Calculated properties

When the Pt(110)/P21/c-Hf0.5Zr0.5O2(001)/Pt(110) heterostructure in short circuit (8 cation planes thick, ordered alloy, clamped to the polar phase's lattice, twofold axis a along the polar phase's long axis, fcc Pt strained to fit the film, abrupt single-domain model) is calculated with r2SCAN+rVV10 (remark: not checked against measurements; the electrode is strained by up to 5.7%; an electrode reconstructed; an electrode reconstructed in the reference capacitor), the energy relative to the same capacitor with a polar film is -22 meV per formula unit and the part of the energy relative to the polar capacitor that comes from the two interfaces and the field is 0.12 J/m².